First-principles data

r2SCAN+SOC run on C₅H₈Cu₂N₄ in Pna2₁ finished: hole-band spin splitting = 0.00 meV, spin-orbit-induced spin splitting in the conduction band = 0.00 meV
r2SCAN run on Pd2CuIn in I4/mmm finished: interband imaginary permittivity ε″ at 0.5 eV = 16, interband imaginary permittivity ε″ at 0.75 eV = 12, interband imaginary permittivity ε″ at 1 eV = 14, interband imaginary permittivity ε″ at 1.25 eV = 13, interband imaginary permittivity ε″ at 1.5 eV = 13, interband imaginary permittivity ε″ at 2 eV = 13